When the removal of one surface atom as SiF(g) on Si(100)-(2×1) with one OH and one H on each dimer, all OH on the same side of the dimer row, after replacing 3.4 OH per nm² by F (1.18 nm² cell) is calculated with RPBE//r²SCAN+rVV10 (remark: not checked against measurements; an upper bound), the ΔE_rem (minimum over sites found, any ligands supplied by the surface) is 5.31 eV.